Simulation summary

| Formula | Symmetry | System | Theory | Remark | Result |
|---|---|---|---|---|---|
| Sn2PtS4Se2 | P-3m1 | P substituting for S (next to 3 Sn), 1 in 16 | r²SCAN+rVV10 | doubtful: it includes the strain energy of another functional's geometry | substitution energy 2.1 eV |
| 4H-Ag | P63/mmc | (0001) surface, 7.0 Å film | PBE+D3(BJ) | doubtful | density of states within about 0.2 eV of the Fermi level 0.304 states/eV per atom |
| monoclinic WMo₃SeTe₇ | No. 6 | two-dimensional (2D) nanosheet, 1 layer thick | PBE+D3(BJ) | - | mean distance to the nearest neighbour 2.704 Å; height between the outermost atoms 10.67 Å; lattice constant a 3.422 Å; lattice constant b 6.218 Å |
| rhombohedral HfZrRu₂Sb₂ | No. 160 | - | GGA-PBE | - | density of states within about 0.2 eV of the Fermi level 1.292 states/eV per atom |
| tetragonal Ga₂AlNAs₂ | No. 119 | - | PET-MAD-S 1.6 (machine-learned potential) | - | volume 18 Å³/atom |
| stannite CuZn2GaSe4 | I-42m | - | GGA-PBEsol | - | calculated widest gap near the Fermi level 0.551 eV; calculated gap between filled and empty levels 0.551 eV |
| AuCuI2 | P3m1 | (11-20) surface, 4.4 Å film | GGA-PBE | - | ionization energy 5.0 eV |
| trigonal Mg₆Te₅Se | No. 157 | - | MACE-MPA-0 (machine-learned potential) | - | shear modulus (Hill average) 13.04 GPa; Young's modulus (Hill average) 34.91 GPa; highest zone-centre vibration of the computed cell 256.5 cm⁻¹; energy of mixing from MgTe and MgSe in the P63mc structure 4.527 meV/atom; Poisson's ratio (Hill average) 0.338; longitudinal speed of sound in a polycrystal 3.848 km/s |
| orthorhombic FeNbO₄ | No. 65 | nitrogen-on-oxygen substitution (NO) (next to 2 Fe and 1 Nb), biaxial ε∥ = +2% on (001) ≡ {001}_tet, doping level 1/16 | GGA-PBEsol | not the ground state; doubtful | density of states within about 0.4 eV of the Fermi level 0.288 states/eV per atom; spin polarisation near the Fermi level -55.27 % |
| monoclinic Si₂GeO₆ | No. 5 | - | LDA | - | volume 12 Å³/atom |
| hexagonal MoSSe | No. 186 | two-dimensional (2D) nanosheet, number of layers: 2 | LDA | doubtful | ionization energy 4.5 eV |
| hexagonal Mg₂AlB₆ | No. 191 | neutral nitrogen at an interstitial site (Nᵢ), cell size N_atoms = 36 | GGA-PBEsol | - | largest shift of a host atom 0.263 Å |